adsorbed W monomer on Cu(110) stretched biaxially by 1.5%
functional: transition-state theory on RPBE with r2SCAN+rVV10's prefactor
remark: not checked against measurements; the adatom is metastable, as it's lower once it enters or rearranges the surface; functionals disagree on its spin; the prefactor is assumed, and may be tenfold off; only a scale, as the barrier is under 3 kT
exchange rate per path with a surface atom at 100 °C: 1.9e+11 s⁻¹
exchange rate per path with a surface atom at 250 °C: 4.1e+11 s⁻¹
exchange rate per path with a surface atom at 400 °C: 6.3e+11 s⁻¹